a shorted capacitor of wurtzite Al0.67Sc0.33N (0001) between Pt(111) electrodes, 8 cation planes thick, ordered alloy with zigzag chains of the rarer cation, fcc Pt strained to fit the film, abrupt single-domain model, polarized from bottom to top, with one added H atom in the top electrode, one per 55 Å², neutral cell, planes counted from the interface that the polarization points away from / r2SCAN+rVV10 (remark: not checked against measurements) / defect-induced band shift relative to the Fermi level in cation plane 7: -0.13 eV / defect-induced band shift relative to the Fermi level in cation plane 8: -0.08 eV
amorphous indium gallium zinc oxide with an atomic ratio of In:Ga:Zn = 1:2:1, Zn atom (bonded to 4 O; to 5 O without the defect; 3.24 Å from the defect) at an O vacancy (charge 0; the missing O was bonded to 1 In and 2 Ga; nearest metals Ga at 1.5 Å, Ga at 1.8 Å, In at 2.9 Å, In at 2.9 Å and Zn at 3.2 Å) / r2SCAN (remark: such values missed their lab check; a learned potential made the glass) / quadrupole coupling C_Q of ⁶⁷Zn: 17.0 MHz / field-gradient asymmetry η: 0.62